Simulation summary

We ran r²SCAN+rVV10 on CaLaNS [Pnma] and found that its total magnetic moment per atom is 0.00 μ_B/atom.
When NaInSe₂ [R3̄m] is calculated with r²SCAN+rVV10, the total magnetic moment per atom is 0.00 μ_B/atom.
We ran DFT (PBE) on MnO₂ [C2/m] and found that its total magnetic moment per atom is 0.20 μ_B/atom.
We ran DFT (PBEsol) on TlBiO₂ [I4̄] and found that its total magnetic moment per atom is 0.00 μ_B/atom.
When LaSiP3 [P1] is calculated with r2SCAN meta-GGA, the total magnetic moment per atom is 0.00 μ_B/atom.
We ran r²SCAN+U on BiCoO3 [Cc] and found that its total magnetic moment per atom is 0.00 μ_B/atom.
We ran r2SCAN meta-GGA on Y₆CoBi₂ [P2₁/c] and found that its total magnetic moment per atom is 0.00 μ_B/atom.
When Na₂SrNiF₆ [Pc] is calculated with r2SCAN meta-GGA (remark: the magnetic order is undecided), the total magnetic moment per atom is 0.20 μ_B/atom.
When Ta₆C₅ [C2/m] is calculated with DFT (PBE), the total magnetic moment per atom is 0.00 μ_B/atom.
We ran r²SCAN+rVV10 on TlAl₃Te₅ [Cm] and found that its total magnetic moment per atom is 0.00 μ_B/atom.
We ran r2SCAN meta-GGA on Li₂HgPd₂O₄ [C2/m] and found that its total magnetic moment per atom is 0.00 μ_B/atom.
When Li₂MgTi₃O₈ [R3̄m] is calculated with r2SCAN meta-GGA, the total magnetic moment per atom is 0.00 μ_B/atom.